Simulation summary

Task: estimate the rev-vdW-DF2 result for the band of the bend of CH bonded to two C and two Ru (mixed with the bend of CH bonded to two C and Ru; C-C stretch of CH bonded to two C and Ru; the 2nd highest in wavenumber of 3 such; one mode per cell) at the reacting site after the step RuCp2 → C10H9Ru* + H* (RuCp2 dissociates at a C-H bond of a ring) on clean Ru(0001) surface (1.0 nm² surface cell) (remark: such values missed their lab check in r2SCAN+rVV10; the product may have lower forms).
Answer: ω<sub>harm</sub> 1022 cm-1

Q: What does rev-vdW-DF2 give for the band of the Zr-O stretch of OH bonded to Zr (the lower in wavenumber of 2 such; 2 modes per cell) at the reacting site before the step Zr-O-H* + Hf(NMe2)4 → Zr-O-Hf(NMe2)3* + HNMe2 (earlier: ZrCl4 binds at O-H and loses Cl as HCl, then H2O replaces the grafted group's Cl with OH, releasing HCl (three times)) on α-cristobalite SiO2(101) with 4.9 single silanols per nm² (1.6 nm² cell) (remark: such values missed their lab check in r2SCAN+rVV10; less sure, as it couples to atoms that were held)?
A: The intensity-weighted centroid of the harmonic frequencies is 554 cm-1.

Task: estimate the r²SCAN+rVV10 result for the band of the skeletal bend at N bonded to two C and Si (mixed with the skeletal bend at SiH2 bonded to N and O; N-Si stretch of SiH2 bonded to N and O; the 2nd highest in wavenumber of 3 such; one mode per cell) at the reacting site before the step O-SiH2(NEt2)* + H2O → O-SiH2(OH)* + HNEt2 (earlier: SiH2(NEt2)2 binds at O-H and loses NEt2 as HNEt2) on amorphous InGaZnO<sub>4</sub> surface carrying 6.9 × 10¹⁴ OH/cm² (1.2 nm² surface cell) (remark: such values missed their lab check in r2SCAN+rVV10; one small patch, and a learned potential made the glass).
Answer: ω<sub>harm</sub> 415 cm-1 and harmonic freq. (deuterated, H → D) 370 cm-1

Q: What does GGA-PBEsol give for the band of the C-C stretch of CH3 bonded to C (2 modes per cell) at the reacting site after the step ZnEt2 → ZnEt* + Et* on clean Ir(111) surface (1.0 nm² surface cell) (remark: such values missed their lab check in r2SCAN+rVV10; the product may have lower forms)?
A: The intensity-weighted centroid of the harmonic frequencies is 1012 cm-1.

Task: estimate the r²SCAN+rVV10 result for the band of the bend of OH bonded to Hf and In (the lower in wavenumber of 2 such; one mode per cell) at the reacting site after the step O-H* + InMe3 → O-InMe2* + CH4 on hydroxylated (-111) surface of monoclinic HfO<sub>2</sub> with 2.3 terminal OH/nm² and 2.3 bridging OH/nm² (1.3 nm² surface cell) (remark: such values missed their lab check in r2SCAN+rVV10; noisy force constants; the product may have lower forms).
Answer: ω<sub>harm</sub> 592 cm-1

Task: estimate the r²SCAN+rVV10 result for a gain peak (mostly the symmetric C-H stretch of CH3 bonded to Al) in the infrared difference spectrum (after less before, reacting groups only, field normal to the surface, 20 cm-1 line width) of the step AlMe2(OiPr) → AlMe(OiPr)* + Me* on clean Mo(110) surface (1.1 nm² surface cell) (remark: such values missed their lab check in r2SCAN+rVV10; the product may have lower forms).
Answer: ω<sub>harm</sub> 3003 cm-1

Task: estimate the r²SCAN result for the fluorine-tin pair (F<sub>i</sub>–Sn<sub>Ga</sub>) in wurtzite GaN (P6<sub>3</sub>mc) (charge 0, Cs symmetry, local vibrational mode: the 4th highest of 6, mainly a stretch of Sn-F, in a phonon gap) (remark: its lab check passed, but had no case like this).
Answer: harmonic vibrational wavenumber 466 cm-1

Task: estimate the PBEsol at r²SCAN's lattice result for F on O's site next to interstitial H in cubic Sc2O3 (Ia-3) (charge -1, C1 symmetry, local vibrational mode: the 2nd highest of 3).
Answer: harmonic vibrational frequency (80-site supercell, single k-point) 1219 cm-1